Simulation summary

TaHf4C5 (space group I4/mmm, No. 139) | MACE-MPA-0 (machine-learned potential) | lowest optical phonon at the zone centre (negative if imaginary) 97.91 cm⁻¹